Simulation summary

In2Ti5N3 in R-3m, rhombohedral
functional: r²SCAN
net magnetic moment: 0.00 μB per atom

Mo7C6 in Imm2
functional: GGA-PBEsol
net magnetic moment: 0.00 μB per atom

Ba2Mg2CuP3 in P63/mmc
functional: r2SCAN+rVV10
net magnetic moment: 0.00 μB per atom

InRe3N6 in P-62m, hexagonal
functional: r²SCAN
net magnetic moment: 0.00 μB per atom

Zr3Mo2Si3C in P63/mcm, hexagonal
functional: r²SCAN
net magnetic moment: 0.00 μB per atom

Pd3Pt3SiSb2 in P-62m, hexagonal
functional: r²SCAN
net magnetic moment: 0.00 μB per atom

Pd2AlO6 in P42/mnm
functional: r²SCAN
net magnetic moment: 0.11 μB per atom

RbZr2Au3Ga3 in P-6m2
functional: r2SCAN+rVV10
net magnetic moment: 0.00 μB per atom